We ran HSE06 on rhombohedral Th₃GeO₄ (#166) and found that its calculated minimum vertical gap between the valence and conduction bands is 0.68 eV.

We ran r2SCAN+rVV10 on a Pt(111) (Fm-3m)/MoSe₂(0001) (P6₃/mmc) stack (remark: this method failed a lab check: work of separation) and found that its ideal work of separation is 1.18 J/m^2.

When a Pt(111) (Fm-3m)/Nb₄AlC₃(0001) (P6₃/mmc) stack, coincidence cell 2 is calculated with r2SCAN+rVV10, the ideal work of separation is 5.64 J/m^2, the shortest film–substrate distance is 2.55 Å and the ΔΦ (film relative to the substrate) is 1.30 eV.

We ran r2SCAN+rVV10 on a NaCl(110) (Fm-3m)/InGaP₂(100) (P-4m2) [zincblende (110)] stack, coincidence cell 4 and found that its ideal work of separation is 0.801 J/m^2, its shortest film–substrate distance is 2.67 Å and its interface dipole potential is -1.13 eV.